DFT results

- gaseous dmamp, name: 1-dimethylamino-2-methyl-2-propoxyl radical: ωB97X-D3(BJ) C-O bond distance 1.350 Å